| compound | symmetry | theory | result |
|---|---|---|---|
| O4 Sb1 Tm1 | P2_1/c | r²SCAN | density-of-states mass of conduction electrons 0.48 m0; electron effective density of states (Nc) at 300 K 8.5e+18 cm⁻³; energy difference between the first and second conduction bands 1.63 eV; hole mass 4.9 m0; hole DOS mass mdh 6.6 m0; Nv at 300 K 4.3e+20 cm⁻³ |
| Li1 O6 Sb1 W1 | Pbcn | r²SCAN | density-of-states mass of conduction electrons 0.87 m0; electron effective density of states (Nc) at 300 K 2e+19 cm⁻³; energy difference between the first and second conduction bands 0.00 eV; hole mass 6.4 m0; hole DOS mass mdh 7.1 m0; Nv at 300 K 4.7e+20 cm⁻³ |
| Ce1 N2 Np1 Te1 | I4mm | r²SCAN | density-of-states mass of conduction electrons 24 m0; electron effective density of states (Nc) at 300 K 3e+21 cm⁻³; spacing of the two lowest conduction bands in the spin channel of the CBM 0.00 eV; hole mass 3.5 m0; hole DOS mass mdh 3.4 m0; Nv at 300 K 1.5e+20 cm⁻³ |
| C13H9N2O3ReS | P-1 | r2SCAN+rVV10 | density-of-states mass of conduction electrons 6.1 m0; electron effective density of states (Nc) at 300 K 3.8e+20 cm⁻³; energy difference between the first and second conduction bands 0.00 eV; hole mass 45 m0; hole DOS mass mdh 17 m0; Nv at 300 K 1.7e+21 cm⁻³ |
| C22H26CdCl2N6O12 | P-1 | r2SCAN+rVV10 | density-of-states mass of conduction electrons 9.8 m0; electron effective density of states (Nc) at 300 K 7.7e+20 cm⁻³; energy difference between the first and second conduction bands 0.17 eV; hole mass 18 m0; hole DOS mass mdh 13 m0; Nv at 300 K 1.2e+21 cm⁻³ |
| Mg1 S2 Zn1 | Cm | r²SCAN | density-of-states mass of conduction electrons 0.24 m0; electron effective density of states (Nc) at 300 K 3e+18 cm⁻³; energy difference between the first and second conduction bands 0.96 eV; hole mass 1.2 m0; hole DOS mass mdh 2.9 m0; Nv at 300 K 1.2e+20 cm⁻³ |
| alpha-beryllium sulfate | - | r²SCAN | density-of-states mass of conduction electrons 0.59 m0; electron effective density of states (Nc) at 300 K 1.2e+19 cm⁻³; energy difference between the first and second conduction bands 1.21 eV; hole mass 9.3 m0; hole DOS mass mdh 21 m0; Nv at 300 K 2.4e+21 cm⁻³ |
| Np1 O8 P2 Rb3 | C2/m | r²SCAN | density-of-states mass of conduction electrons 6.4 m0; electron effective density of states (Nc) at 300 K 4e+20 cm⁻³; spacing of the two lowest conduction bands in the spin channel of the CBM 0.19 eV; energy separation to the opposite-spin conduction band minimum 0.36 eV; hole mass 11 m0; hole DOS mass mdh 11 m0 |
| Pd1 S3 Sn1 | C2/m | r2SCAN+rVV10 | density-of-states mass of conduction electrons 0.82 m0; electron effective density of states (Nc) at 300 K 1.9e+19 cm⁻³; energy difference between the first and second conduction bands 0.23 eV; hole mass 1.2 m0; hole DOS mass mdh 1.4 m0; Nv at 300 K 4.4e+19 cm⁻³ |
| pyrochlore neodymium ruthenate | - | r²SCAN | density-of-states mass of conduction electrons 1.2 m0; electron effective density of states (Nc) at 300 K 3.5e+19 cm⁻³; spacing of the two lowest conduction bands in the spin channel of the CBM 0.21 eV; hole mass 4.8 m0; hole DOS mass mdh 3.8 m0; Nv at 300 K 1.9e+20 cm⁻³ |
| C18H15ClN2 | P-1 | r2SCAN+rVV10 | density-of-states mass of conduction electrons 10 m0; electron effective density of states (Nc) at 300 K 8e+20 cm⁻³; energy difference between the first and second conduction bands 0.09 eV; hole mass 4.8 m0; hole DOS mass mdh 5.4 m0; Nv at 300 K 3.2e+20 cm⁻³ |
| Ba2 Ce3 O8 | C2/m | r²SCAN | density-of-states mass of conduction electrons 28 m0; electron effective density of states (Nc) at 300 K 3.8e+21 cm⁻³; energy difference between the first and second conduction bands 0.03 eV; hole mass 6.9 m0; hole DOS mass mdh 11 m0; Nv at 300 K 9.3e+20 cm⁻³ |